Calculated properties

* Mg2HgSeTe2 in P1: r2SCAN average volume per atom 32 Å^3/atom
* LaOs2Si2 in I4/mmm: MACE-MPA-0 (machine-learned potential) average volume per atom 18 Å^3/atom
* Cs2AuInH6 in Cm: PET-OMat-S (machine-learned potential) average volume per atom 24 Å^3/atom
* aluminum vanadate (AlVO4) in F-43m, +1% biaxial strain in the (001) plane: r2SCAN-L average volume per atom 21 Å^3/atom
* InGa2BAs4 in R3m: LDA average volume per atom 22 Å^3/atom
* Zn2ZrO4 in C2/m: PBEsol average volume per atom 13 Å^3/atom
* ZnTl2SnP4 in I-42m: SOGGA11 average volume per atom 25 Å^3/atom
* CuAuSb4 in Fdd2: HSE06 average volume per atom 25 Å^3/atom